Simulation summary

We ran PET-OMat-S (machine-learned potential) on tetragonal TaRuCu2 (P4/mmm, no. 123) and found that its volume is 13.9 Å³/atom.